Calculated properties

- hexagonal Sr₃Te₂O₉ [P6₃/mmc]: r²SCAN mean atoms-in-molecules (AIM) charge on Sr 1.68 e, mean atoms-in-molecules (AIM) charge on Te 3.33 e, mean atoms-in-molecules (AIM) charge on O -1.30 e